formula  space group  functional  remark  alloy formation enthalpy from the Fm-3m parent compounds CoAl2 and NiAl2 [meV/atom]
intermetallic CoNi3Al8  Pm-3m, cubic  r²SCAN  doubtful  -2.137